Computed values

| formula | system | theory | remark | average Bader charge on added F atoms coordinated to 1 Si [e] | average F–Si distance for added F with 1 bonded Si neighbours [Å] |
|---|---|---|---|---|---|
| 4H-SiC(0001), with one H on each top Si atom, after replacing 6.1 H per nm² by F | in-plane supercell area: 0.98 nm2 | r²SCAN+rVV10 | on the hexagonally stacked one of this polytype's two terraces | -0.87 | 1.595 |